{"compound": "tetragonal Mn3Sr2Sb2O2", "space_group": "I4/mmm, No. 139", "method": "DFT (r2SCAN)", "ω_p [eV]": 1.22, "√⟨v_F²⟩ [×10⁵ m/s]": 2.15, "ρ_0 × λ [×10⁻¹⁶ Ω m²]": 94.4, "minimum plasma energy ħω_p [eV]": 0.19, "plasma frequency along the direction where it is highest [eV]": 1.49, "resistivity–mean free path product along the best axis [×10⁻¹⁶ Ω m²]": 64.1}
{"compound": "rhombohedral Mg2Sr3", "space_group": "R-3c, No. 167", "method": "DFT (r2SCAN)", "mean Bader effective charge Q_B of Sr [e]": 0.98, "mean Bader effective charge Q_B of Mg [e]": -1.48}
{"compound": "monoclinic NpAuI6", "space_group": "C2/m, No. 12", "method": "r2SCAN+rVV10", "number of 5d electrons per gold atom in filled states": 9.6, "barycentre of the filled part of the Au 5d band referenced to the Fermi energy [eV]": -3.97, "number of 6d electrons per neptunium atom in filled states": 2.3, "number of 5f electrons per neptunium atom in filled states": 4.0, "barycentre of the filled part of the Np 5f band referenced to the Fermi energy [eV]": -1.46, "number of 5p electrons per iodine atom in filled states": 5.1}
{"compound": "CaLaIn2", "space_group": "Fm-3m", "method": "DFT (r2SCAN)", "number of 5d electrons per lanthanum atom in filled states": 2.3, "barycentre of the filled part of the La 5d band referenced to the Fermi energy [eV]": -2.11, "number of 4f electrons per lanthanum atom in filled states": 0.2, "barycentre of the filled part of the La 4f band referenced to the Fermi energy [eV]": -0.85, "number of 5s electrons per indium atom in filled states": 1.3, "barycentre of the filled part of the In 5s band referenced to the Fermi energy [eV]": -5.44}
{"compound": "triclinic C14H18Fe", "space_group": "P-1, No. 2", "method": "r2SCAN+rVV10", "shortest C–H distance [Å]": 1.09, "C–C nearest-neighbor distance [Å]": 1.44, "shortest Fe–C distance [Å]": 2.02}
{"compound": "cubic SnPb7Te8", "space_group": "Fm-3m, No. 225", "method": "r2SCAN+rVV10", "shear modulus μ [GPa]": 28.0, "E [GPa]": 69.5, "Poisson ratio": 0.24, "volumetric mass density [g/cm3]": 7.93, "K [GPa]": 45.0, "A^U": 2.6}
{"compound": "AuSn", "space_group": "Fm-3m", "method": "DFT (r2SCAN)", "mean Bader effective charge Q_B of Au [e]": -0.77, "mean Bader effective charge Q_B of Sn [e]": 0.77}
{"compound": "tetragonal PdMoZrHf", "space_group": "P4mm, No. 99", "method": "DFT (r2SCAN)", "electronic density of states at the Fermi level N(E_F) [per eV per atom]": 0.63}